Calculated properties

formula; system; theory; remark; result
reaction Rh(CH2CHCHCH2)(Cp)* + H* → Rh(CH2CHCHCH2)* + CpH* on Rh(211); -; harmonic transition-state theory on RPBE//rev-vdW-DF2; "the path may rise further; only an estimate, as no saddle converged"; "log10 of the forward rate constant in s⁻¹ (200 °C, per site at unit coverages) -4.6; log10 of the forward rate constant in s⁻¹ (300 °C, per site at unit coverages) -1.5; log10 of the forward rate constant in s⁻¹ (400 °C, per site at unit coverages) 0.7; log10 of the backward rate constant in s⁻¹ (300 °C, per site at unit coverages) -11.9"
Al-terminated RuAl(100) slab with P substituted at one Al site 5.8 Å below the surface; -; rev-vdW-DF2; -; "height of P above the clean surface's top atoms -5.80 Å; displacement of P from the lattice site 0.01 Å; distance from P to the nearest Ru 2.49 Å; distance from P to the nearest Al 2.98 Å; Bader charge of P -0.17 e; largest displacement of a host atom 0.10 Å"
N at the coincidence interface of Ru(0001) with N-terminated TiN(111); one solute atom per 1.01 nm², matched at 16:13 surface cells, rotated by 13.9°, TiN strained by 0.3% and 0.3%; r²SCAN; "not checked against measurements; an idealized interface, with no sites tried inside the TiN"; segregation energy from an interstitial site in bulk Ru (negative if bound) (most stable site) -0.66 eV
organosilicate glass (SiCOH) with 25% of the bridging O atoms replaced by CH2 (Si32C16O48H32 supercell); reaction Si-C + H2O → Si-OH + H-C of one molecule with one Si-C bond, at one 1.87 Å bond picked for a low product, with the attacked Si bonded to 2 O and 2 C, and the leaving C to 2 H and 2 Si at angles of 107°, 111° and 116° to the bond; r2SCAN+rVV10; "this method missed its lab check on reaction energies; the glass is a bond-switching model"; reaction energy (from the free gas and the empty glass, negative if favourable) -1.22 eV